DFT results

When the etch step (*Ge)(*GeF)GeF2 + Cl2(g) → (*Ge)GeClF2 + *GeClF (Cl2 breaking the Ge-Ge chain bond; once the site has reacted with 1 F2) on Ge(110) covered by 1 ML F (one per top Ge atom) (1.36 nm² cell) is calculated with r2SCAN+rVV10, the length of the new Ge-Cl bond in the product (shorter of two) is 2.11 Å and the length of the new Ge-Cl bond in the product (longer of two) is 2.12 Å.